Computed values

compound	case	functional	remark	result
silanol-terminated SiO2 (α-cristobalite, (101) face) with 4.9 single ≡Si–OH sites per nm²	C atom (in C4H11NSi; bonded to 3 H and C; one of 2 alike) of the adsorbed product of the step O-SiH2(NEt2)* + H → O-SiH(NEt2)* + H2 (earlier: SiH2(NEt2)2 binds at O-H and loses NEt2 as HNEt2), adsorbed at an areal density of 0.61/nm²	r2SCAN ΔSCF on r2SCAN+rVV10 geometries	its lab check passed, but had no case like this; the product may have lower forms	carbon 1s ionisation energy referred to the adsorbate-free surface's vacuum level after calibration against a single measured line 290.33 eV
adsorbate-free Mo(110)	C atom (in C4H12NSi; bonded to 3 H and Si; C-Si 1.90 Å) of reacted SiMe3(NMe2) (split into C4H12NSi (on Mo) and CH3 (on Mo)), adsorbed at an areal density of 0.89/nm²	PBEsol ΔSCF on r2SCAN+rVV10 geometries	its lab check passed, but had no case like this; other products may be lower	binding energy of the C 1s photoemission line (zero at the Fermi level, calibrated using one measured line) 284.23 eV
Ru(0001), with a quarter layer of O in hcp hollows (2×2)	C atom (bonded to 3 F and C) of intact adsorbed CF3COOH, coverage 0.99 per nm²	RPBE ΔSCF on r2SCAN+rVV10 geometries	its lab check passed, but had no case like this	binding energy of the C 1s photoemission line (zero at the Fermi level, calibrated using one measured line) 291.87 eV
OH-terminated amorphous HfO2 (6.7 OH nm⁻²)	C atom (bonded to 2 H, O and C) of intact adsorbed BuOH, adsorbed at an areal density of 0.84/nm²	PBEsol ΔSCF on r2SCAN+rVV10 geometries	its lab check passed, but had no case like this; one small patch, and a learned potential made the glass	carbon 1s ionisation energy referred to the adsorbate-free surface's vacuum level after calibration against a single measured line 291.27 eV